Computed values

Crystal & Case & Functional & Remark & C 1s core-level binding energy (CLBE, from the surface's pre-adsorption vacuum level, aligned to one measured peak) [eV] \\
\hline
(101) face of alpha-cristobalite SiO$_2$ with 2.4 O-bound trimethylsilyl groups and 2.4 OH groups per square nanometre & surface C atom (bonded to 3 H, and to N of the adsorbate; 1.6 Å below the adsorbate-free surface's top heavy atom) beside reacted NF3 (split into CH3F2N (with CH3 from the slab, with no bond to the surface) and F (on Si)), adsorbed at an areal density of 0.61/nm² & HSE06 ΔSCF on r2SCAN+rVV10 geometries & its lab check passed, but had no case like this; one of several forms of this termination; other products may be lower & 290.69 \\